r2SCAN+rVV10 run on O vacancy near the interface of nitrided SiO2 on Si(001), 1.1 Å into the Si from interface 1, total charge 0, reaction: Si-Si + H2 → Si-H + H-Si (remark: one path at one site in one model; not checked against measurements) finished: barrier for the forward reaction = 1.81 eV, activation energy of the reverse reaction = 1.58 eV, reaction energy = 0.23 eV
B2GP-PLYP-D3(BJ)//ωB97X-D3(BJ) run on gaseous Al(acac)2⁻, singlet, anion of: bis(acetylacetonato)aluminium (remark: a ground state's spin is unsure) finished: relative electronic energy of the triplet (singlet = 0) = 0.02 eV
r2SCAN meta-GGA run on InGaZnO₄ in a low-density amorphous state at 4.75 g/cm³, In atom (bonded to 4 O at 2.05 to 2.10 Å), sample 8, generated by quenching, no defect introduced (remark: such values missed their lab check, which had only other elements; a learned potential made the glass; the sign means little, as η is near 1) finished: ¹¹⁵In C_Q = 130 MHz, quadrupolar asymmetry = 0.99
transition-state theory on ωB97M-V//r2SCAN+rVV10 run on amorphous SiO2 with 4.1 OH per nm², carrying the product of Ru(chd)(CO)3 → Ru(chd)(CO)2* + CO, reaction Ru(chd)(CO)2* + H2 → Ru(chd)(CO)2(H2) (which leaves the surface), lateral cell area 1.45 nm², under 10 Pa of gas (remark: not checked against measurements; a higher saddle may lie on the way; one patch of a glass that a learned potential made; the precursor's own reaction is doubtful; the slab has a lower form) finished: Arrhenius activation energy for reaction from the adsorbed state (250 °C) = 0.22 eV, decadic logarithm of the rate coefficient in s⁻¹ for reaction out of the adsorbed state at 250 °C = 9.5, lg(k_rev/s⁻¹), T = 250 °C = 9.3, base-10 logarithm of the reactive sticking coefficient, 250 °C = -3.0
detailed balance with unit sticking on optB88-vdW//rev-vdW-DF2 run on MoH2Cp2 adsorbed on Mo(111) (remark: the same calculation in rev-vdW-DF2 missed its lab check on binding energies; some starts fell apart, so it may be short-lived) finished: log10 of the desorption rate constant in s⁻¹ at 200 °C = -20.7, log10 of the desorption rate constant in s⁻¹ at 300 °C = -13.9, log10 of the desorption rate constant in s⁻¹ at 400 °C = -9.2
DFT (PBEsol) run on an α-In2Se3-type monolayer of In2Se3, at -1% biaxial strain, relaxed from a polar start, fourfold metal below and sixfold above (remark: not checked against measurements; another form is lower than the polar one) finished: valence band edge referenced to the upper vacuum level = -6.269 eV, energy of the conduction band bottom with the top-side vacuum level set to zero = -5.450 eV
r2SCAN+rVV10 run on hydroxylated tetragonal SrTiO3(001), SrO-ended, with 3.3 OH that bridge two Sr and 3.3 lattice OH per nm², etch step HCl(g) → Cl (on 2 Sr) + H (on 1 OH) (HCl splitting its H-Cl bond, starting over Sr and O), 1.21 nm² cell (remark: not checked against measurements; the surface is metastable, as it has a lower form) finished: ΔE_rxn (separated reactants → product) = -1.73 eV, net energy change ΔE from infinitely separated reactants to the lowest-energy product structure found for the same dissociation (whether or not bonded as in the equation) = -2.18 eV
r2SCAN ΔSCF run on a-Ga-Zn-O (cation ratio Ga:Zn = 1:5), Zn atom (with a share of the trapped electrons; neighbours O at 1.99, 2.00 and 2.12 Å; nearest metal Zn at 2.46 Å; 1.77 Å from the defect) at an O vacancy holding one H (charge -1; as H on metal; the missing O was bonded to 4 Zn; nearest metals Zn at 1.4 Å, Zn at 1.6 Å, Zn at 1.8 Å, Zn at 2.2 Å and Zn at 3.6 Å) (remark: not checked against measurements; a learned potential made the glass; metals trap two of the electrons, and in HSE06 such forms are almost never as stable as charge +1; without the cell's charged background, about 0.2 eV higher per unit of positive charge) finished: zinc 2p core-level binding energy minus its mean value in the film without defects = 0.20 eV
LAK ΔSCF on r2SCAN geometries run on a-In–Ga–Zn–O with cation ratio In:Ga:Zn = 4:2:3, O atom (neighbours Zn at 1.80 Å (which has 3 O), In at 2.07 Å (6 O), In at 2.14 Å (6 O)), sample 1, generated by quenching, no defect introduced (remark: not checked against measurements; a learned potential made the glass) finished: oxygen 1s core-level binding energy minus its mean value in the film without defects = 0.18 eV
PBE0-D3(BJ)//ωB97X-D3(BJ) run on gas-phase ion-pair dissociation e⁻ + HfF₂(NH₃) → HfF(NH₃)⁺ + F⁻ + e⁻ (remark: not checked against measurements; the spin-orbit correction may lower a closed shell slightly too much) finished: 0 K thermochemical limit for the reaction = 9.22 eV
B2GP-PLYP-D3(BJ)//ωB97X-D3(BJ) run on gas-phase dissociative electron attachment e⁻ + GaMe3(CO) → GaMe3⁻ + CO (remark: not checked against measurements) finished: 0 K thermochemical limit for the reaction = 0.37 eV
LAK on r2SCAN geometries run on a-In-Ga-O (cation ratio In:Ga = 1:1), O atom (bonded to 4 In; 2.81 Å from the defect) at an O vacancy holding two H (charge +2; as one H on metal and a hydroxyl; the missing O was bonded to 1 In and 2 Ga; nearest metals Ga at 1.6 Å, In at 2.1 Å, Ga at 2.7 Å, Ga at 3.0 Å and In at 3.2 Å) (remark: such values missed their lab check; a learned potential made the glass) finished: nuclear quadrupole coupling constant C_Q of ¹⁷O = 1.66 MHz
transition-state theory on HSE06-D3(BJ)//r2SCAN+rVV10 run on Cu₂O(100) slab with 5.6 bridge-bonded OH per nm² (native Cu oxide model), reaction RuCp2 → C10H9Ru* + H* (by C-H scission, and then H2O leaves to the gas, taking the surface's OH with it; RuCp2 = bis(cyclopentadienyl)ruthenium), lateral cell area 1.43 nm², under 10 Pa of gas (remark: r2SCAN+rVV10 missed its lab check on sticking probabilities; a lower path may exist; an upper limit) finished: log10(net TOF / s⁻¹) at 150 °C, without competing reactions = -7.4, log10(net TOF / s⁻¹) at 250 °C, without competing reactions = -6.0, log10(net TOF / s⁻¹) at 350 °C, without competing reactions = -4.9, log10(net TOF / s⁻¹) at 450 °C, without competing reactions = -4.1
LAK on r2SCAN geometries run on a-In–Ga–Zn–O with cation ratio In:Ga:Zn = 5:1:6, O atom (bonded to 2 In and 1 Zn; 3.32 Å from the defect) at interstitial H (charge -1; as H on metal; nearest metals Zn at 1.7 Å, Zn at 1.7 Å, Ga at 2.8 Å, Zn at 3.0 Å and In at 3.1 Å) (remark: such values missed their lab check; a learned potential made the glass; usually not the lowest form at this charge) finished: nuclear quadrupole coupling constant C_Q of ¹⁷O = 4.09 MHz
PBE0-D3(BJ)/SMD//B3LYP-D4 with 12 explicit outer waters run on the aqueous equilibrium [Ti(OH)4(H2O)2] + Br⁻ + H⁺ ⇌ [TiBr(OH)3(H2O)2] + H2O (remark: not checked against measurements, and ωB97M-V/SMD's mean absolute error on binding constants is 1.8 log units) finished: log K at 25 °C = -2.0
ωB97M-V//ωB97X-D3(BJ) run on the gas-phase dissociation Sn(allyl)Me3⁻ → Sn(allyl)Me2⁻ + CH3 (remark: not checked against measurements; the ion is at best metastable) finished: D(0 K) = 0.67 eV
r2SCAN meta-GGA run on P42/nmc tetragonal Hf₀.₅Zr₀.₅O₂, Nd on 12.5% of cation sites, compensating O vacancies on 3.12% of O sites, zero pressure, one Hf₁₄Zr₁₄Nd₄O₆₂ SQS (remark: the same calculation in r2SCAN+rVV10 missed its lab check) finished: relative energy with respect to the ferroelectric Pca2_1 phase = -11.3 meV per formula unit
DD-PBE0 run on V_O in amorphous In-Ga-Zn-O (In:Ga:Zn = 1:2:1 at. ratio), 171-atom model no. 2, EF = E_CBM, chemical potential from ½O₂ (remark: a learned potential made the glass; not checked against measurements; corrected for the glass's own relaxation) finished: formation plus migration energy for long-range diffusion, from the lowest-energy site, charge state +2 = 4.29 eV
rev-vdW-DF2 run on surface reaction NiO(Me-amd)(ads) → NiO(ads) + Me-amd(ads) on Ni(111), Me-amd: N,N'-dimethylacetamidinate (remark: this method missed its lab check) finished: activation energy from the adsorbed reactant = 0.78 eV
HSE06 ΔSCF on r2SCAN geometries run on a-In–Ga–Zn–O with cation ratio In:Ga:Zn = 10:1:1, In atom (neighbours O at 2.08, 2.11, 2.14, 2.14 and 2.20 Å; nearest metal In at 3.15 Å; 2.43 Å from the defect) at an O vacancy (charge +2; the missing O was bonded to 4 In; nearest metals In at 2.3 Å, In at 2.4 Å, In at 2.4 Å, In at 2.8 Å and In at 3.4 Å) (remark: not checked against measurements; a learned potential made the glass; without the cell's charged background, about 0.2 eV higher per unit of positive charge) finished: indium 3d core-level binding energy minus its mean value in the film without defects = 0.35 eV
r2SCAN+rVV10 run on polar orthorhombic ZrO₂ containing Sn on 3.12% of cation sites and uncompensated V_O on 1.56% of O sites, 0 GPa, one Zr₃₁SnO₆₃ quasirandom supercell, spatially uniform +P to −P switching, cross-plane oxygen motion through Pbcm (remark: not checked against measurements) finished: polarization switching barrier = 121.0 meV per formula unit, energy difference between the reversed and initial states at fixed dopant positions = -0.1 meV per formula unit, Psp (half the switching charge along c) = 66.0 μC cm⁻²
r2SCAN+rVV10 run on a free-standing (100) film of 5 cation layers cut from rutile (P42/mnm) GeO2, bare (remark: not checked against measurements) finished: surface formation energy (mean of both faces) = 1.47 J/m^2, total energy minus that of the bulk rutile (P42/mnm) phase = 465.6 meV per cation, unsigned vacuum potential jump ΔV_vac between opposite faces = 0.00 eV
r2SCAN meta-GGA run on Hf₀.₅Zr₀.₅O₂ in the tetragonal P42/nmc phase with 18.8% silicon substitution on the cation sublattice, zero pressure, one Hf₁₃Zr₁₃Si₆O₆₄ SQS (remark: not checked against measurements; the tetragonal cell is distorted, and is tetragonal only on average) finished: shortest axis of the pseudocubic unit cell = 4.982 angstrom, intermediate edge length of the pseudocubic cell = 5.026 angstrom, longest pseudocubic lattice constant = 5.269 angstrom
r2SCAN+rVV10 run on Ag on Se's site in free-standing monolayer 2H-MoSe2 (remark: a lower bound, as the guest's own compounds aren't counted; not checked against measurements) finished: formation energy of the neutral defect, Mo-rich, relative to face-centred cubic Ag = 2.26 eV, formation energy of the neutral defect, Se-rich, relative to face-centred cubic Ag = 3.28 eV